r2SCAN, from the Fermi surface gives K2Rh3S6 [P-31m] a ⟨ħω_p⟩ of 1.57 eV.